Simulation summary

With DFT-PBEsol, we obtain for a free-standing 2D crystal of CdNi2Cl6 (on the lattice of MnNi2Cl6) an ionization energy of 6.5 eV. Calculations on a free-standing 2D crystal of HfZrSe3Te (+0.5% biaxial strain in its plane) with DFT (r2SCAN) yield an ionization energy of 5.1 eV. With rSCAN, we obtain for a sheet of InGaTe2 (remark: doubtful) an ionization energy of 5.5 eV. With PBE+U, we obtain for a free-standing 2D crystal of MnBiSbTe4 (+1.2% biaxial strain in its plane) an ionization energy of 4.8 eV. With WC, we obtain for a free-standing 2D crystal of WMoS3Se (remark: doubtful) an ionization energy of 5.9 eV. With MS2, we obtain for a free-standing 2D crystal of InGaS2 (remark: doubtful) an ionization energy of 6.4 eV. With HSE06@PBE, we obtain for a free-standing 2D crystal of SnGeS2 an ionization energy of 5.1 eV. With HSE06+D3(BJ), we obtain for a free-standing 2D crystal of Au2AlGaSe2Te2 (remark: doubtful) an ionization energy of 5.9 eV. Calculations on a free-standing 2D crystal of VZrPTe2 with DFT-PBEsol (remark: doubtful) yield an ionization energy of 4.8 eV. With HSE06@PBE, we obtain for a free-standing 2D crystal of Sn3PbO4 (-1.6% uniaxial strain in its plane, at right angles to a shortest lattice vector) (remark: doubtful) an ionization energy of 6.1 eV. Calculations on a free-standing 2D crystal of SnSSe with HSEsol yield an ionization energy of 6.8 eV. With WC, we obtain for a sheet of B2PN (+1.5% biaxial strain in its plane) an ionization energy of 5.1 eV. Calculations on a sheet of Ga6Te3Se2S (+1% biaxial strain in its plane) with DFT-PBE (remark: doubtful) yield an ionization energy of 5.6 eV. Calculations on a free-standing 2D crystal of Cd2AsI with PBE+D3(BJ) yield an ionization energy of 4.2 eV. With PW91, we obtain for a free-standing 2D crystal of HfZrS4 (-3% biaxial strain in its plane) an ionization energy of 6.3 eV. With DFT (r2SCAN), we obtain for a free-standing 2D crystal of GeBiSbTe4 (remark: doubtful) an ionization energy of 4.7 eV.